Simulation summary

[vdW-DF2] AlH3(NMe3) adsorbed on Ru(0001), with a full layer of H in fcc hollows, non-dissociative adsorption, θ = 0.99 nm⁻²: shortest bond from adsorbate H to surface Ru = 1.71 angstrom